Calculated properties

[harmonic transition-state theory on r2SCAN+rVV10//rev-vdW-DF2] reaction Mo(CH2CHCH2)Cp(CO)2* → MoCp(CO)2* + CH2CHCH2* on Mo(110) precovered with 11.4 H per nm², in-plane cell area 1.75 nm² (remark: the same calculation in rev-vdW-DF2 missed its lab check on clean surfaces' barriers; an adsorbed state may be short-lived; the path may rise further; only an estimate, as no saddle converged; may be too fast, as any rise to the separated fragments isn't counted): log10 of the rate constant of the forward reaction in s⁻¹ at 200 °C = 10.5, log10 of the rate constant of the forward reaction in s⁻¹ at 300 °C = 11.0, log10 of the rate constant of the forward reaction in s⁻¹ at 400 °C = 11.4